r2SCAN+rVV10 gives AsP3 (space group Cm, monoclinic) a density-of-states mass m_d* for holes of 1.4 m₀, an effective density of states for holes at room temperature of 4e+19 cm⁻³ and an energy spacing of the two uppermost valence bands of 1.38 eV.